DFT results

formula & system & method & remark & result \\
\hline
amorphous In-Zn oxide (In:Zn = 1:1) & metal with a share of the trapped electrons at an O vacancy (charge 0) & HSE06 on r2SCAN geometries & such values missed their lab check; a learned potential made the glass; some sites may ionize in a larger cell; some sites include a lasting rearrangement of the glass & zinc-67 quadrupolar coupling magnitude C_Q averaged across 10 sites where the atom is zinc 27.1 MHz; minimum magnitude of the ⁶⁷Zn quadrupolar coupling constant C_Q over 10 sites where that atom is Zn 4.1 MHz; greatest magnitude of C_Q = e²qQ/h for ⁶⁷Zn among 10 sites where the species is Zn 56.1 MHz; 1σ dispersion in the magnitude of C_Q (e²qQ/h) for ⁶⁷Zn over 10 zinc sites 16.4 MHz \\
amorphous In-Ga-Zn oxide (In:Ga:Zn = 2:1:2) & nearest metal to an H on metal at interstitial H (charge -1) & r2SCAN & such values missed their lab check; a learned potential made the glass; some sites include a lasting rearrangement of the glass; most sites probably have a lower form & zinc-67 quadrupolar coupling magnitude C_Q averaged across 16 sites where the atom is zinc 19.3 MHz; minimum magnitude of the ⁶⁷Zn quadrupolar coupling constant C_Q over 16 sites where that atom is Zn 5.1 MHz; greatest magnitude of C_Q = e²qQ/h for ⁶⁷Zn among 16 sites where the species is Zn 37.5 MHz; 1σ dispersion in the magnitude of C_Q (e²qQ/h) for ⁶⁷Zn over 16 zinc sites 8.2 MHz; average absolute quadrupolar coupling constant C_Q of Zn-67, 12 sites bonded to 3 O and 1 H 17.9 MHz; average absolute quadrupolar coupling constant C_Q of Zn-67, 4 sites bonded to 4 O and 1 H 23.5 MHz \\
amorphous In-Ga-Zn oxide (In:Ga:Zn = 1:1:4) & metal with a share of the trapped electrons at an O vacancy holding one H (charge -1; with two electrons trapped on metals) & LAK on r2SCAN geometries & such values missed their lab check; a learned potential made the glass; most sites may ionize in a larger cell; some sites include a lasting rearrangement of the glass; most sites are probably less stable than at charge +1 & zinc-67 quadrupolar coupling magnitude C_Q averaged across 14 sites where the atom is zinc 25.7 MHz; minimum magnitude of the ⁶⁷Zn quadrupolar coupling constant C_Q over 14 sites where that atom is Zn 12.3 MHz; greatest magnitude of C_Q = e²qQ/h for ⁶⁷Zn among 14 sites where the species is Zn 44.6 MHz; 1σ dispersion in the magnitude of C_Q (e²qQ/h) for ⁶⁷Zn over 14 zinc sites 11.4 MHz; mean ⁶⁷Zn abs(C_Q), 9 sites bonded to 3 O 21.1 MHz \\
amorphous InZnO_x (In/Zn = 1/5) & nearest metal to an H on metal at interstitial H (charge -1) & LAK on r2SCAN geometries & such values missed their lab check; a learned potential made the glass; some sites aren't minima in HSE06; some sites include a lasting rearrangement of the glass; most sites probably have a lower form & zinc-67 quadrupolar coupling magnitude C_Q averaged across 22 sites where the atom is zinc 19.9 MHz; minimum magnitude of the ⁶⁷Zn quadrupolar coupling constant C_Q over 22 sites where that atom is Zn 8.1 MHz; greatest magnitude of C_Q = e²qQ/h for ⁶⁷Zn among 22 sites where the species is Zn 31.3 MHz; 1σ dispersion in the magnitude of C_Q (e²qQ/h) for ⁶⁷Zn over 22 zinc sites 6.9 MHz; average absolute quadrupolar coupling constant C_Q of Zn-67, 19 sites bonded to 3 O and 1 H 19.0 MHz; average absolute quadrupolar coupling constant C_Q of Zn-67, 3 sites bonded to 4 O and 1 H 25.8 MHz \\